Computed values

compound  symmetry  case  method  remark  result
gas-phase reaction Mo((CH3)3CN)2(N(CH3)2)2 + SiH3OH → Mo((CH3)3CN)2(N(CH3)2)(OSiH3) + HN(CH3)2  -  second reactant: a molecular model of a lone silanol, in its smallest model; surface modeled: silica  ωB97X-D3(BJ)  -  Mo-N distance (reacting bond in the first reactant) 1.96 Å; Mo-N Mayer bond order (reacting bond in the first reactant) 0.81; Hirshfeld charge on the Mo in the first reactant 0.76 e; H-O distance (reacting bond in the second reactant) 0.96 Å; H-O Mayer bond order (reacting bond in the second reactant) 0.94
the reactant complex of the gas-phase abstraction Pt(CH3)3Cp + F → Pt(CH2)(CH3)2Cp + HF  -  doublet  r²SCAN-D4//ωB97X-D3(BJ)  not checked against measurements  enthalpy at 298 K relative to the separated reactants -207.6 kJ/mol
the reaction Ni(CH2CHCH2)2* → Ni(CH2CHCH2)(CH2CHCH)* + H* on Ni/Si-terminated NiSi(010) (axes b < a < c)  -  -  optB88-vdW//rev-vdW-DF2  this method puts whole depositions too far uphill  reaction energy (each species adsorbed separately) -0.11 eV
reaction Al(dmap)Cl2* → Al(dmap)Cl* + Cl* on Al/Cu-terminated η2-CuAl(001) (axes b < c < a)  -  dmap: 1-dimethylamino-2-propoxide  optB88-vdW//rev-vdW-DF2  this method puts whole depositions too far uphill  reaction energy (each species adsorbed separately) -0.25 eV
sinoite (Si₂N₂O)  -  iron substituting for silicon (Fe_Si), net spin 3 μB at charge +1 and 4 μB at charge 0  DFT-HSE06  the spin is unsure; such energies were too low in their lab check  vertical emission energy if radiative (electron capture at charge +1) 5.69 eV; vertical photoionization energy (hole release from charge +1) 0.91 eV
ordered Mg₀.₁₂₅Zn₀.₈₇₅Se  F-43m  rhodium substituting for zinc (Rh_Zn), an ordered alloy, on the 4b site with 4 Se neighbours at a mean 2.47 Å  DFT-r2SCAN  the spin is unsure  local moment on the Rh atom (charge 0, in its PAW sphere) 1.89 μB; local moment on the Rh atom (charge -1, in its PAW sphere) 1.47 μB
CuAu-I ordered In₀.₅Ga₀.₅As  P-4m2  tantalum substituting for gallium (Ta_Ga), In and Ga in alternate (001) planes (the real alloy is mostly random), charge +2, atom: Ga with 4 As at 2.46 to 2.56 Å, 4.2 Å from the defect  PBEsol ΔSCF on r²SCAN geometries  such values missed their lab check, which had only other elements; one k-point can split like atoms by about 0.3 eV; less sure, as charge may have moved towards the hole  core-level Ga 2p binding-energy shift (relative to the perfect crystal) 0.41 eV
amorphous indium gallium zinc oxide with an atomic ratio of In:Ga:Zn = 3:2:1  -  O atom (bonded to 2 Ga and 1 Zn; 2.89 Å from the defect) at interstitial H (charge -1; as a hydroxyl; nearest metals Ga at 2.5 Å, In at 2.7 Å, In at 2.9 Å, In at 2.9 Å and In at 3.0 Å)  DFT-r2SCAN  such values missed their lab check; a learned potential made the glass; it may ionize in a larger cell; metals trap two of the electrons, and in HSE06 such forms are almost never as stable as charge +1; includes a lasting rearrangement of the glass  quadrupole coupling C_Q of ¹⁷O 5.63 MHz; field-gradient asymmetry η 0.43
2H-AlN  -  pair made of silicon substituting for aluminum and beryllium substituting for aluminum (Si_Al–Be_Al), charge +1, spin 1/2, about Cs symmetry, nucleus: Si with 4 N at 1.77 to 1.78 Å, part of the defect, 4.97 Å from the atom with the most spin  PBEsol on HSE06 geometries  -  net spin on the atom (in its Voronoi cell) 0.001 electrons
clean Cu(111) surface  -  C atom (in C10H10La; bonded to H, 2 C and La; one of 10 alike) of reacted LaCp3 (split into C10H10La (on Cu) and C5H5 (on Cu)), coverage 1.14 per nm²  PBEsol ΔSCF on r²SCAN+rVV10 geometries  its lab check passed, but had no case like this; other products may be lower; a charge-transfer final state, so the main line may lie higher  core-level C 1s binding energy (from the Fermi level, calibrated to one measured line) 284.64 eV
gas-phase dissociative electron attachment e⁻ + Hf(NiPr2)(OMe)3 → Hf(OMe)3 + NiPr2⁻  -  -  PBE0-D3(BJ)//ωB97X-D3(BJ)  not checked against measurements  thermochemical threshold energy at 0 K 3.18 eV
H-terminated Si(100)-(2×1) with one H per dimer atom  -  reaction Si-H* + Mg(EtCp)2 → Si-Mg(EtCp)* + EtCpH (ligand exchange on a hydrogen-ended surface), 1.18 nm² cell  r²SCAN+rVV10  its k-points omit Γ, so the gap may be too wide  lowest unoccupied level of the slab (after the step, with any gaseous product gone, relative to vacuum) -3.19 eV
quartz (SiO₂)  P3₂21  pair made of gallium substituting for silicon and arsenic substituting for silicon (Ga_Si–As_Si), charge -1, spin 1/2, about C1 symmetry, nucleus: Si with 4 O at 1.60 to 1.63 Å, 2.96 Å from the atom with the most spin  DD-PBE0 on HSE06 geometries  this charge is never the stable one; the isotropic part lacks core polarization  isotropic ²⁹Si hyperfine coupling a 14.7 MHz; axial ²⁹Si hyperfine coupling b (A∥ = a + 2b) -0.54 MHz
non-crystalline InGaZnO₄ formed by cooling at 3 kelvin per picosecond  -  O atom (neighbours Ga at 1.90 Å (which has 4 O), Ga at 2.02 Å (5 O), In at 2.03 Å (4 O), Zn at 2.36 Å (5 O)), defect-free, quenched sample 5, 1 eV broadening, energy scale calibrated to ZnO's measured peak  r²SCAN with half a core hole  not checked against measurements; a learned potential made the glass  peak cross-section of the O K-edge absorption (1st of 2 peaks) 1.14 Mb; peak cross-section of the O K-edge absorption (2nd of 2 peaks) 0.68 Mb
a-GaZnO (Ga:Zn = 2:1)  -  Zn atom (neighbours O at 1.88, 1.90 and 1.92 Å; nearest metal Ga at 2.69 Å; 3.62 Å from the defect) at an O vacancy holding one H (charge 0; as H on metal; the missing O was bonded to 3 Ga; nearest metals Ga at 2.2 Å, Ga at 2.3 Å, Ga at 2.4 Å, Ga at 2.7 Å and Zn at 3.0 Å)  DFT-r2SCAN  a learned potential made the glass; this form is never the stable one in HSE06  net s spin on the atom (in its PAW sphere) 0.008 electrons; net p spin on the atom (in its PAW sphere) 0.023 electrons; net d spin on the atom (in its PAW sphere) 0.019 electrons
breaking of the Si-Ge bond in a cluster model of SiGe, SiF₃-Ge(GeH₃)₃, on reaction with F⁻ in the aqueous phase  -  3 further explicit waters, etchant at 1 mol/L, associative path  LC-ωPBE-D3(BJ)/SMD//B3LYP-D4  this method missed its lab check; no saddle was found, so a constrained structure stands in for it  Gibbs energy of the first transition state relative to the separated reactants (Si-F forms, 25 °C) 35.4 kJ/mol
Hf₂Si₂O₅N₂ in the amorphous state  -  reaction Si-N + H2 → Si-H + H-N of one molecule with one Si-N bond, at one 1.68 Å bond picked as typical, with the attacked Si bonded to 2 O and 2 N, and the leaving N to 2 Si and 1 Hf at angles of 126° and 134° to the bond  r²SCAN+rVV10  a learned potential made the glass  calculated gap of the cell at Γ (before the molecule comes) 3.65 eV; calculated gap of the cell at Γ (with the molecule beside it, before it reacts) 3.67 eV
Ge at the coincidence interface of Ir(111) with Ti-terminated TiN(111)  -  one solute atom per 1.02 nm², matched at 16:13 surface cells, rotated by 13.9°, TiN strained by 0.8% and 0.8%  RPBE  the same calculation in r2SCAN missed its lab check; an idealized interface, with no sites tried inside the TiN; the conductor would break within itself first  Rice-Wang change in the work of separation per solute atom (negative if embrittling) (solute on the Ir fracture surface) -1.54 eV
saddle point of the gas-phase Co(CH₂CHCH₂)(CO)₃ + (CH₃)₃CNH₂ → Co((CH₃)₃CNH)(CO)₃ + CH₃CHCH₂ protolysis step  -  singlet path  ωB97X-D3(BJ)  -  Co-C distance (breaking bond) 2.27 Å; Co-C Mayer bond order (breaking bond) 0.67; H-N distance (breaking bond) 1.37 Å; H-N Mayer bond order (breaking bond) 0.36; Co-N distance (forming bond) 1.96 Å; Co-N Mayer bond order (forming bond) 0.65
LiNbO₃  R3c  LiNbO3-type structure, in biaxial tension in (11-20), equal strains in the plane, free along its normal  DFT-r2SCAN  past the first instability in r2SCAN  strain normal to the plane (at 8% biaxial strain) -3.7 %; strain normal to the plane (at 10% biaxial strain) -4.3 %; strain normal to the plane (at 12% biaxial strain) -5.4 %; strain normal to the plane (at 13.3% biaxial strain) -6.2 %; strain normal to the plane (at 14% biaxial strain) -6.6 %; strain normal to the plane (at 15% biaxial strain) -7.2 %
amorphous indium gallium zinc oxide with an atomic ratio of In:Ga:Zn = 5:1:6  -  O atom (of those within 4 Å) whose 1s level changes most at an O vacancy (charge +2)  r²SCAN with a full core hole  such values missed their lab check; a learned potential made the glass; some sites aren't minima in HSE06; some sites include a lasting rearrangement of the glass  shift of the centroid of the O K-edge absorption (relative to the same atom without the defect, mean over 28 sites) -0.10 eV; shift of the centroid of the O K-edge absorption (relative to the same atom without the defect, lowest of 28 sites) -0.62 eV; shift of the centroid of the O K-edge absorption (relative to the same atom without the defect, highest of 28 sites) 0.37 eV; scatter (1σ) of the shift of the centroid of the O K-edge absorption (over 28 sites) 0.25 eV; shift of the centroid of the O K-edge absorption (relative to the same atom without the defect, mean over the 3 sites where it's bonded to 2 In and 1 Zn) -0.17 eV; shift of the centroid of the O K-edge absorption (relative to the same atom without the defect, mean over the 3 sites where it's bonded to 4 In) -0.04 eV
β-Si₃N₄(0001) with 6.0 Si-H and 6.0 NH per nm² and adsorbed PH₃  -  coverage 0.67 per nm², intact  rev-vdW-DF2//r²SCAN+rVV10  not checked against measurements  adsorption energy (negative if bound) -0.27 eV
alpha-Al₂O₃  -  pair made of silicon substituting for aluminum and carbon substituting for oxygen (Si_Al–C_O), charge 0, C1 symmetry  HSE06 at r²SCAN's lattice  -  bond length C-Si (at the defect) 1.795 Å
Ta diffusion along the Σ11 (113)[1-10] symmetric tilt grain boundary in fcc Ir  -  -  DFT-PBEsol  the same calculation in r2SCAN missed its lab check  migration barrier of the pair of substitutional Ta and a vacancy on Ir sites (along [1-10]) 1.50 eV; migration barrier of the pair of substitutional Ta and a vacancy on Ir sites (along [33-2]) 2.72 eV